Computed values

Within r2SCAN+D3(BJ), Pt3TeS5 (Cm) is found to have a calculated band gap of 0.00 eV.

The (11-20) surface plane of Ca3SeC3 (#187) (slab thickness = 6.1 Å) was studied in DFT (LDA), where its calculated band gap equals 0.21 eV.

A (110) film of PdAl2 (about 15 Å thick, with Ga for the outermost Al) was studied in DFT-HSE06, where its calculated band gap equals 0.00 eV.

Within HISS, the (11-20) surface plane of Au-Cu-Sn compound AuCu5Sn6 (#162) (slab thickness = 7.2 Å) is found to have a calculated band gap of 0.00 eV.

Within DFT-HSE06, the (001) surface of HfTiS4 (P21) (12.2 Å film) is found to have a calculated band gap of 1.49 eV.

An atomically thin sheet of TiSTe (#10) (4 layers thick) was studied in r2SCAN+rVV10, where its calculated band gap equals 0.00 eV.

Within HISS, the (001) surface plane of monoclinic Na3ScF6 (slab thickness = 8.1 Å) is found to have a calculated band gap of 9.29 eV.

Within DFT-HSE06, the (001) surface plane of calcium manganese germanide (CaMn4Ge6) (#121) (slab thickness = 4.4 Å) is found to have a calculated band gap of 0.00 eV.

Within DFT-r2SCAN, potassium magnesium tin sulfide (K2MgSnS4) (#121) is found to have a calculated band gap of 3.06 eV.

Within PBEsol+DMFT, the Ti-Ta-Zn compound Ti2Ta2Zn (#69) is found to have a calculated band gap of 0.00 eV.

Within optB88-vdW, the (110) surface plane of scandium titanium nitride (Sc4TiN5) (#139) (slab thickness = 6.6 Å) is found to have a calculated band gap of 0.00 eV.

Within HSEsol, the (110) surface plane of titanium aluminum oxide (Ti3AlO) (#63) (slab thickness = 11.6 Å) is found to have a calculated band gap of 0.00 eV.